According to harmonic transition-state theory on RPBE//rev-vdW-DF2, CH2CH2I* + O* -> CH2ICH* + OH* on Mo (110) (remark: only an estimate, as no saddle converged; a reactant or product has no intact minimum) has a log10 of the forward rate constant in s⁻¹ (200 °C, per site at unit coverages) of 5.7, a log10 of the forward rate constant in s⁻¹ (300 °C, per site at unit coverages) of 6.8 and a log10 of the forward rate constant in s⁻¹ (400 °C, per site at unit coverages) of 7.6. According to harmonic transition-state theory on RPBE//rev-vdW-DF2, CH2C(CH)OH* → CH2C(CH)O* + H* on Ru(10-11) has a log10 of the forward rate constant in s⁻¹ (200 °C) of 4.9, a log10 of the forward rate constant in s⁻¹ (300 °C) of 6.3, a log10 of the forward rate constant in s⁻¹ (400 °C) of 7.3 and a log10 of the backward rate constant in s⁻¹ (300 °C, per site at unit coverages) of 3.6.